Simulation summary

r2SCAN predicts that Ge diffusion along the Σ7 (21-30)[0001] symmetric tilt grain boundary in hcp Ru (remark: this method missed its lab check; may depend on the cell's width) has a Ge interstitial/interstitialcy migration energy, [4$\bar{5}$10] direction of 3.30 eV.